Computed values

r²SCAN+rVV10 gives the etch step CF4(g) → CF3 (on 3 Mo) + F (on 1 Mo) (CF4 breaking its C-F bond) on clean β-Mo2N(001) surface (simulation cell with a 1.44 nm² cross-section parallel to the surface) (remark: its electronic state is in doubt; r2SCAN+rVV10's magnetism here may be an artefact; the surface is metastable, as it has a lower form) a qTS(Mo) of the reacting atom (Bader) of 1.14 e, a qTS(C) of the reacting atom (Bader) of 2.24 e and a qTS(F) of the reacting atom (Bader) of -0.62 e.